- Cl_O defect in melt-quenched amorphous InGaZnO4 (quench rate: 3 K/ps), host O site with Zn/In/Zn/In neighbours originally at 2.02/2.07/2.10/2.12 Å, E_F at CB minimum, w.r.t. ½Cl2 and ½O2: HSE06 (relaxed in HSE06) (remark: a learned potential made the glass; not checked against measurements; one site in one model; the ion has left its site, so it's more like an interstitial near a neutral vacancy; includes a lasting rearrangement of the glass) formation energy (charge -1) 3.14 eV
- Ir_3 adsorbed on TMS-functionalized α-cristobalite SiO2(101) (2.4 O-TMS and 2.4 OH groups per nm²): r2SCAN+rVV10 (remark: this method missed its lab check; reactions weren't searched for, so a lower one may exist) energy of a form that breaks surface bonds, relative to the lowest intact form -1.53 eV